a-SiCN:H with 39 at.% H (modeled as Si36N22C28H54), reaction Si-CH3 + H2 → Si-H + CH4 of one molecule with one Si-CH3 bond, at the saddle point for one representative bond, initial d(Si–C) = 1.87 Å, attacked Si bound to 2 N + 2 C, leaving C to 3 H + 1 Si, initial angles to the bond at C = 107°, 111°, 115° / r2SCAN+rVV10 (remark: the glass is a bond-switching model; other bonds change too) / imaginary vibrational frequency with the remaining glass atoms frozen: 1376 cm^-1 / Si–C distance (attacked atom to leaving atom): 2.25 Å / Si–H attack distance (target atom to the attacking atom of the molecule): 1.71 Å / interatomic distance between the reacting molecule's attacking H and the migrating H: 1.04 Å / C(leaving)–H(transferred) distance: 1.44 Å
OSG (SiCOH) with two methyl groups per three Si atoms (modeled as Si27C18O45H54), reaction Si-O + NH3 → Si-NH2 + H-O of one molecule with one Si-O bond, at the transition state for one 1.64 Å bond selected for low TS energy, attacked Si coordinated to 3 O and 1 C, leaving O to 2 Si at 130° to that bond / r2SCAN+rVV10 (remark: the glass is a bond-switching model) / imaginary vibrational frequency with the remaining glass atoms frozen: 86 cm^-1 / Si–O distance (attacked atom to leaving atom): 2.37 Å / Si(attacked)–N(molecule) distance: 1.86 Å / distance between the attacking molecule's nitrogen and the transferring hydrogen: 1.05 Å / O(leaving)–H(transferred) distance: 1.67 Å